formula & system & functional & remark & mean Bader charge of the Ge bonded to it (before the kick) [e] \\
\hline
initially bare Ge(100), with buckled dimers (p(2×2)), then modified (added F: 3.1 per nm²) & recoil ejection of F from the surface, kick along the outward normal to the F atom, which has 1 F-Ge bond to the surface and is outermost, 1.28 nm² cell at 0 K & r²SCAN & Bader's method divides the host's own bonds unreliably & 0.63 \\